## CaSiGe (R3m, No. 160), (11-20) slab, 7.8 Å film
DFT (PBEsol) results
density of states N(E) averaged over approximately E$_F$ ± 0.2 eV: 0.400 states/eV per atom

## HfZrSe$_2$Te$_2$ (C2/m, No. 12), ultrathin sheet, 2 layers
rev-vdW-DF2 results
density of states N(E) averaged over approximately E$_F$ ± 0.2 eV: 0.143 states/eV per atom

## V2STe2 (P-6m2), (11-20) surface, 5.6 Å film
DFT (PBEsol) results
density of states N(E) averaged over approximately E$_F$ ± 0.2 eV: 0.620 states/eV per atom
spin polarization near E$_F$: -13.15 %
largest local spin magnetic moment μ$_{spin}$: 0.493 μ_B

## cubic TiC, (001) slab, 17.2 Å film
BLYP results
density of states N(E) averaged over approximately E$_F$ ± 0.2 eV: 0.131 states/eV per atom

## CrB-type NiB, (100) slab, 4.3 Å film
DFT (PBEsol) results
density of states N(E) averaged over approximately E$_F$ ± 0.2 eV: 0.564 states/eV per atom

## MnSiSb$_2$ (P3m1, No. 156), (11-20) slab, 4.0 Å film
DFT (LDA) results
density of states N(E) averaged over approximately E$_F$ ± 0.2 eV: 0.647 states/eV per atom
spin polarization near E$_F$: 36.26 %
largest local spin magnetic moment μ$_{spin}$: 3.353 μ_B

## TiTaRe2 (Fm-3m), (110) surface, 8.9 Å film
DFT (r2SCAN) results
density of states N(E) averaged over approximately E$_F$ ± 0.2 eV: 0.760 states/eV per atom

## Hf$_2$Si, film with its surfaces parallel to the (101) planes, about 10 Å thick, with Ga for the outermost Si
DFT (LDA) results
density of states N(E) averaged over approximately E$_F$ ± 0.2 eV: 0.795 states/eV per atom

## tetragonal WSi$_2$
PW91 results
density of states N(E) averaged over approximately E$_F$ ± 0.2 eV: 0.090 states/eV per atom

## cubic V$_4$GaS$_8$, (001) slab, 14.4 Å film
DFT (r2SCAN) results
density of states N(E) averaged over approximately E$_F$ ± 0.2 eV: 0.130 states/eV per atom
spin polarization near E$_F$: -94.34 %
largest local spin magnetic moment μ$_{spin}$: 1.457 μ_B

## VTiGe$_2$ (Immm, No. 71)
DFT (PBE) results
density of states N(E) averaged over approximately E$_F$ ± 0.2 eV: 0.614 states/eV per atom
average Fermi velocity: 3.917 10⁵ m/s

## RuCoAl$_2$ (P4/mmm, No. 123)
DFT (PBEsol) results
density of states N(E) averaged over approximately E$_F$ ± 0.2 eV: 0.597 states/eV per atom
average Fermi velocity: 3.791 10⁵ m/s